Within HSE06 on r2SCAN geometries, an O atom (bonded to 3 In and 1 Zn; 2.65 Å from the defect) at interstitial H (charge -1; as H on metal; nearest metals Zn at 1.7 Å, Zn at 1.8 Å, In at 3.1 Å, In at 3.4 Å and Zn at 3.7 Å) in low-density non-crystalline InGaZnO₄ (mass density 5.24 g/cm³) (remark: such values missed their lab check; a learned potential made the glass; the structure isn't a minimum in HSE06; usually not the lowest form at this charge; includes a lasting rearrangement of the glass) is found to have a C_Q(¹⁷O) of -2.42 MHz.

Within DFT-HSE06, a native O interstitial in beta-gallium sesquioxide (charge -1, spin 1/2, about Ci symmetry, nucleus: Ga with 4 O at 1.81 to 1.86 Å, 6.06 Å from the atom with the most spin, mean of 2 alike) (remark: this charge is never the stable one; the isotropic part lacks core polarization) is found to have a ⁶⁹Ga isotropic hyperfine coupling of 4.48 MHz and a ⁶⁹Ga anisotropic hyperfine parameter b (A∥ = a + 2b) of 0.53 MHz.